Calculated properties

According to r²SCAN + SOC, Ba3Bi2TeO9 (P-3c1) has a bandgap (r2SCAN, SOC included) of 1.77 eV. At the r²SCAN + SOC level, RbH$_{2}$SI (Pmma) shows a bandgap (r2SCAN, SOC included) of 4.14 eV. According to r²SCAN + SOC, Na$_{2}$BeGeAs$_{2}$ (P3m1) has a bandgap (r2SCAN, SOC included) of 1.31 eV. According to r²SCAN + SOC, La$_{5}$InSe$_{8}$ (I-4) has a bandgap (r2SCAN, SOC included) of 0.95 eV. According to r²SCAN + SOC, AcCrO$_{4}$F (C2/m) has a bandgap (r2SCAN, SOC included) of 2.93 eV. At the r²SCAN + SOC level, C8H10N8O2 (P21/c) shows a bandgap (r2SCAN, SOC included) of 3.18 eV. According to r²SCAN + SOC, RbKSrH$_{4}$ (I4mm) has a bandgap (r2SCAN, SOC included) of 3.46 eV. According to r²SCAN + SOC, CaZrS3 (Pnma) has a bandgap (r2SCAN, SOC included) of 1.52 eV. According to r²SCAN + SOC, C6H12MgO14P2 (P-1) has a bandgap (r2SCAN, SOC included) of 3.72 eV. According to r²SCAN + SOC, MgCl$_{2}$·4H$_{2}$O (Pbcn) has a bandgap (r2SCAN, SOC included) of 6.06 eV. According to r²SCAN + SOC, C$_{12}$H$_{14}$BrNO$_{2}$ (P2$_{1}$) has a bandgap (r2SCAN, SOC included) of 2.97 eV. At the r²SCAN + SOC level, ordered Cs$_{0.625}$Rb$_{0.375}$Br (R-3m) shows a bandgap (r2SCAN, SOC included) of 4.78 eV. At the r²SCAN + SOC level, Na$_{2}$CaMg(PO$_{4}$)$_{2}$ (P2$_{1}$/c) shows a bandgap (r2SCAN, SOC included) of 6.12 eV. According to r²SCAN + SOC, RbRhSe$_{2}$ (R-3m) has a bandgap (r2SCAN, SOC included) of 1.01 eV. According to r²SCAN + SOC, ZnHfTeO$_{6}$ (P-31c) has a bandgap (r2SCAN, SOC included) of 2.96 eV. At the r²SCAN + SOC level, Tl$_{2}$SnBr$_{6}$ (I4/m) shows a bandgap (r2SCAN, SOC included) of 1.67 eV. At the r²SCAN + SOC level, Na3ScSi2O7 (Pnma) shows a bandgap (r2SCAN, SOC included) of 4.41 eV. At the r²SCAN + SOC level, Ag$_{3}$SeF (P2$_{1}$/c) shows a bandgap (r2SCAN, SOC included) of 0.20 eV. At the r²SCAN + SOC level, KNaMnH9 (Pnma) shows a bandgap (r2SCAN, SOC included) of 4.52 eV. At the r²SCAN + SOC level, RbSc(SO$_{4}$)$_{2}$ (P-3m1) shows a bandgap (r2SCAN, SOC included) of 4.74 eV. At the r²SCAN + SOC level, argyrodite Li$_{6}$O(PO$_{4}$)Cl shows a bandgap (r2SCAN, SOC included) of 6.30 eV. At the r²SCAN + SOC level, Cs$_{2}$GaH$_{5}$ (I4mm) shows a bandgap (r2SCAN, SOC included) of 2.13 eV. According to r²SCAN + SOC, RbBeInCl$_{4}$ (P2$_{1}$/m) has a bandgap (r2SCAN, SOC included) of 4.17 eV. According to r²SCAN + SOC, C$_{9}$H$_{11}$N$_{3}$O$_{2}$ (P-1) has a bandgap (r2SCAN, SOC included) of 3.64 eV. According to r²SCAN + SOC, Zr$_{2}$ON$_{2}$ (Pnma) has a bandgap (r2SCAN, SOC included) of 0.23 eV. At the r²SCAN + SOC level, ScInTe$_{3}$ (Cmc2$_{1}$) shows a bandgap (r2SCAN, SOC included) of 0.50 eV. According to r²SCAN + SOC, CdInIO$_{6}$ (P-31c) has a bandgap (r2SCAN, SOC included) of 1.76 eV. At the r²SCAN + SOC level, InIrCl$_{6}$ (C2) shows a bandgap (r2SCAN, SOC included) of 2.42 eV. At the r²SCAN + SOC level, C$_{10}$H$_{12}$I$_{2}$N$_{2}$ (P-1) shows a bandgap (r2SCAN, SOC included) of 2.39 eV. At the r²SCAN + SOC level, Rb$_{6}$ZnS$_{4}$ (P6$_{3}$mc) shows a bandgap (r2SCAN, SOC included) of 2.19 eV. According to r²SCAN + SOC, Na$_{2}$PdS$_{2}$ (Immm) has a bandgap (r2SCAN, SOC included) of 0.76 eV. According to r²SCAN + SOC, Ba$_{2}$YAlO$_{5}$ (P2$_{1}$/c) has a bandgap (r2SCAN, SOC included) of 4.48 eV.